DFT results

1. reaction Ru(CH2CHCHCH2)(PhEt)* + O* → Ru(CH2CHCCH2)(PhEt)* + OH* on Ru(10-15), PhEt: ethylbenzene: harmonic transition-state theory on r²SCAN+rVV10//rev-vdW-DF2 (remark: the same calculation in rev-vdW-DF2 missed its lab check on barriers) log10 k_fwd (s⁻¹ per site, unit coverages) at 200 °C -10.2, log10 k_fwd (s⁻¹ per site, unit coverages) at 300 °C -6.3, log10 k_fwd (s⁻¹ per site, unit coverages) at 400 °C -3.5, log10 of the backward rate constant in site⁻¹ s⁻¹ at 300 °C and unit coverages -15.9
2. BHCl* → BCl* + H* on Mo(110): harmonic transition-state theory on RPBE//rev-vdW-DF2 log10 kf(200 °C) in s⁻¹ 12.1, log10 kf(300 °C) in s⁻¹ 12.3, log10 kf(400 °C) in s⁻¹ 12.4, log10 of the backward rate constant in site⁻¹ s⁻¹ at 300 °C and unit coverages 9.9